{"formula": "Ni2 O1 S1", "sg": "#123", "xc": "PET-MAD-S 1.6 (machine-learned potential)", "wavenumber of the lowest-lying optical phonon at the Brillouin zone centre (negative if imaginary) [cm^-1]": 48.23}
{"formula": "Ga6 In2 S3 Se5", "sg": "#156", "xc": "SevenNet-0+D3(BJ) (machine-learned potential)", "wavenumber of the lowest-lying optical phonon at the Brillouin zone centre (negative if imaginary) [cm^-1]": 11.47}
{"formula": "wurtzite GaAs", "xc": "PET-OMAD-S (machine-learned potential)", "wavenumber of the lowest-lying optical phonon at the Brillouin zone centre (negative if imaginary) [cm^-1]": 51.68}
{"formula": "Al16 Hf3 Sr3", "sg": "#12", "xc": "PET-OMAD-S (machine-learned potential)", "wavenumber of the lowest-lying optical phonon at the Brillouin zone centre (negative if imaginary) [cm^-1]": 47.50}
{"formula": "AuCu3-type YIn3", "sg": "Pm-3m", "xc": "r²SCAN", "wavenumber of the lowest-lying optical phonon at the Brillouin zone centre (negative if imaginary) [cm^-1]": 90.58}
{"formula": "Nb1 O1", "sg": "#221", "case": "(001)-plane biaxial strain: -1%", "xc": "PBEsol", "wavenumber of the lowest-lying optical phonon at the Brillouin zone centre (negative if imaginary) [cm^-1]": 156.1}
{"formula": "Ni2 S1 Se1", "sg": "#166", "xc": "PBEsol", "wavenumber of the lowest-lying optical phonon at the Brillouin zone centre (negative if imaginary) [cm^-1]": 107.8}
{"formula": "As1 In2 P1", "sg": "#115", "case": "(110)-plane biaxial strain: +2%", "xc": "GFN1-xTB (tight binding)", "wavenumber of the lowest-lying optical phonon at the Brillouin zone centre (negative if imaginary) [cm^-1]": 37.38}
{"formula": "Si3 Sn1", "sg": "#115", "xc": "r²SCAN", "wavenumber of the lowest-lying optical phonon at the Brillouin zone centre (negative if imaginary) [cm^-1]": 106.5}
{"formula": "cubic perovskite SrZrO3", "case": "at 6 gigapascals", "xc": "PBEsol", "wavenumber of the lowest-lying optical phonon at the Brillouin zone centre (negative if imaginary) [cm^-1]": -76.69}
{"formula": "Pt1 Ru1", "sg": "#123", "xc": "PBEsol", "wavenumber of the lowest-lying optical phonon at the Brillouin zone centre (negative if imaginary) [cm^-1]": 163.9}
{"formula": "CuZn2O3", "sg": "P3m1", "xc": "MACE-MPA-0 (machine-learned potential)", "wavenumber of the lowest-lying optical phonon at the Brillouin zone centre (negative if imaginary) [cm^-1]": 59.70}
{"formula": "In1 P2 Ti1", "sg": "#123", "xc": "rVV10", "wavenumber of the lowest-lying optical phonon at the Brillouin zone centre (negative if imaginary) [cm^-1]": -91.77}
{"formula": "Ba2ScTaO6", "sg": "Pmm2", "xc": "PBE", "wavenumber of the lowest-lying optical phonon at the Brillouin zone centre (negative if imaginary) [cm^-1]": -110.0}
{"formula": "Sb2 Te3", "sg": "#166", "case": "+3% strain applied along the [11-20] axis", "xc": "PET-OMat-S+D3(BJ) (machine-learned potential)", "wavenumber of the lowest-lying optical phonon at the Brillouin zone centre (negative if imaginary) [cm^-1]": 50.98}
{"formula": "pyrochlore Lu2Zr2O7", "sg": "#227", "xc": "PBEsol", "wavenumber of the lowest-lying optical phonon at the Brillouin zone centre (negative if imaginary) [cm^-1]": 14.13}
{"formula": "In2SeS", "sg": "P-6m2", "xc": "vdW-DF-C09", "wavenumber of the lowest-lying optical phonon at the Brillouin zone centre (negative if imaginary) [cm^-1]": 23.17}
{"formula": "Fe1 Ni1 O6 Sr2", "sg": "#225", "xc": "PET-OMat-S (machine-learned potential)", "wavenumber of the lowest-lying optical phonon at the Brillouin zone centre (negative if imaginary) [cm^-1]": 47.37}
{"formula": "Al1 Pt6 Zn1", "sg": "#123", "xc": "MACE-MPA-0 (machine-learned potential)", "wavenumber of the lowest-lying optical phonon at the Brillouin zone centre (negative if imaginary) [cm^-1]": 39.84}
{"formula": "Li2MgSb", "sg": "P4/mmm", "xc": "r²SCAN", "wavenumber of the lowest-lying optical phonon at the Brillouin zone centre (negative if imaginary) [cm^-1]": 138.4}
{"formula": "HfTe2", "sg": "Fd-3m", "xc": "PBE", "wavenumber of the lowest-lying optical phonon at the Brillouin zone centre (negative if imaginary) [cm^-1]": 49.95}
{"formula": "wurtzite AlSb", "sg": "P63mc", "case": "-2.25% uniaxial strain along [0001]", "xc": "revPBE+D3(BJ)", "wavenumber of the lowest-lying optical phonon at the Brillouin zone centre (negative if imaginary) [cm^-1]": 39.71}
{"formula": "Ge5 N8 Si1", "sg": "#6", "xc": "PBEsol", "wavenumber of the lowest-lying optical phonon at the Brillouin zone centre (negative if imaginary) [cm^-1]": 108.0}
{"formula": "Ruddlesden-Popper Sr2ZrO4", "sg": "I4/mmm", "xc": "SevenNet-0 (machine-learned potential)", "wavenumber of the lowest-lying optical phonon at the Brillouin zone centre (negative if imaginary) [cm^-1]": -47.73}
{"formula": "Sn2SbNbO6", "sg": "Pmm2", "xc": "MACE-MPA-0 (machine-learned potential)", "wavenumber of the lowest-lying optical phonon at the Brillouin zone centre (negative if imaginary) [cm^-1]": -209.2}
{"formula": "Ba1 F1 Li1 Te1", "sg": "#129", "xc": "PET-MAD-S 1.6+D3(BJ) (machine-learned potential)", "wavenumber of the lowest-lying optical phonon at the Brillouin zone centre (negative if imaginary) [cm^-1]": 73.39}
{"formula": "W2MoN3", "sg": "P-6m2", "case": "+2% biaxial strain in the (0001) plane, other dimensions held", "xc": "PBEsol", "wavenumber of the lowest-lying optical phonon at the Brillouin zone centre (negative if imaginary) [cm^-1]": 74.16}
{"formula": "B20 NiSi", "sg": "#198", "xc": "PBE", "wavenumber of the lowest-lying optical phonon at the Brillouin zone centre (negative if imaginary) [cm^-1]": 112.0}
{"formula": "Ge1 O8 Si3", "sg": "#5", "xc": "rigid-ion Morse (force field)", "wavenumber of the lowest-lying optical phonon at the Brillouin zone centre (negative if imaginary) [cm^-1]": 87.76}
{"formula": "Ga1 Lu1 O3", "sg": "#12", "xc": "SevenNet-0 (machine-learned potential)", "wavenumber of the lowest-lying optical phonon at the Brillouin zone centre (negative if imaginary) [cm^-1]": 43.10}
{"formula": "Si3C", "sg": "P-4m2", "xc": "LDA", "wavenumber of the lowest-lying optical phonon at the Brillouin zone centre (negative if imaginary) [cm^-1]": 191.9}
{"formula": "CuAu-I ordered InGaAs2", "sg": "P-4m2", "xc": "r²SCAN", "wavenumber of the lowest-lying optical phonon at the Brillouin zone centre (negative if imaginary) [cm^-1]": 64.50}